{"compound": "C2Ge2La2PbSiW4", "space_group": "I4mm", "method": "LAK", "remark": "doubtful: it includes the strain energy of another functional's geometry", "mixing energy relative to La2W4SiGe3C2 and La2W4Pb3SiC2 in the I4mm structure [meV/atom]": 0.507}